Computed values

Crystal, Symmetry, Functional, Magnitude of m_s(Re) with SOC [μ_B]
cubic Cs2ReF6 (cesium rhenium fluoride), "Fm-3m, no. 225", r2SCAN, 1.44